First-principles data

RhPd4Ni4 (110) (I4/mmm), 11.2 Å thick film by hybrid DFT (HSE06) (remark: doubtful: the cells may be in different spin or electronic states, so their differences needn't come from the stated change) -> net magnetic moment μ 0.7 μB/atom
CoMn (Pm-3m) by revTPSS -> net magnetic moment μ 2.0 μB/atom
TiCl3 (C2/c), sheet, 2 layers by rVV10 -> net magnetic moment μ 0.2 μB/atom
K2NiO2, film, in (110) orientation,, approximately 11 Å thick, with Mn on the outermost Ni sites by hybrid DFT (HSE06) -> net magnetic moment μ 0.7 μB/atom
Mn3Ga (10-10) (P63/mmc), 8.8 Å thick film by hybrid DFT (HSE06) (remark: not the ground state; doubtful: the cells may be in different spin or electronic states, so their differences needn't come from the stated change) -> net magnetic moment μ 2.7 μB/atom
CoBr2 (P-3m1), sheet, 4 layers by DFT (r2SCAN) -> net magnetic moment μ 1.0 μB/atom
BaIrSbO6 (P312) by BLYP -> net magnetic moment μ 0.2 μB/atom
MnRh6Al5 (010) (Cmmm), 6.3 Å thick film by HSE12s -> net magnetic moment μ 0.5 μB/atom
VSnSSe3 (Pm), nanosheet, layer number N = 1 by DFT (LDA) -> net magnetic moment μ 0.1 μB/atom
ScHfCuGa (F-43m), (110) surface, 4.6 Å film by DFT (PBEsol) -> net magnetic moment μ 0.0 μB/atom
Rh2CoAl3 (110) (P4/mmm), 8.3 Å thick film by DFT (PBEsol) -> net magnetic moment μ 0.0 μB/atom
MnPd8 (110) (I4/mmm), 11.6 Å thick film by WC -> net magnetic moment μ 0.5 μB/atom
PrCrO4 (I41/amd), (110) surface, 5.1 Å film by DFT (r2SCAN) -> net magnetic moment μ 0.5 μB/atom
FeCoPt4Ni2 (100) (I4/mmm), 3.8 Å thick film by DFT (r2SCAN) -> net magnetic moment μ 1.1 μB/atom
CrMn2Co (110) (P4/mmm), 4.0 Å thick film by optPBE-vdW (remark: doubtful) -> net magnetic moment μ 1.1 μB/atom
HfFeIrGa (110) (F-43m), 6.5 Å thick film by HSE03 -> net magnetic moment μ 0.5 μB/atom
Co2N (dicobalt nitride) (Pnnm), (100) surface plane, 4.2 Å thick film by DFT (PBEsol) -> net magnetic moment μ 0.3 μB/atom
Hf5MnFe4 (110) (P4/mmm), 4.4 Å thick film by DFT (r2SCAN) -> net magnetic moment μ 0.7 μB/atom
MnPd2Ga (100) (I4/mmm), 7.9 Å thick film by hybrid DFT (HSE06) -> net magnetic moment μ 1.2 μB/atom
MgFe3O4 (Pm-3m) by DFT (PBEsol) -> net magnetic moment μ 1.5 μB/atom
CoPdNi2 (P4/mmm) by HSE12s (remark: doubtful: the cells may be in different spin or electronic states, so their differences needn't come from the stated change) -> net magnetic moment μ 1.0 μB/atom
MnFe4Ge3 (Im-3m) by TM -> net magnetic moment μ 0.4 μB/atom
Mn9Fe3Co2Ge2 (Pm) by DFT (r2SCAN) (remark: doubtful) -> net magnetic moment μ 1.8 μB/atom
CoNi (10-11) (R-3m), 8.5 Å thick film by N12 -> net magnetic moment μ 1.1 μB/atom